With r2SCAN+rVV10 with HSE06 band edges, we obtain for F-43m BP(110) on Fm-3m BaSe(100), fit 2 a VBO (BP relative to BaSe) of 0.195 eV and a CBO (BP relative to BaSe) of -0.522 eV.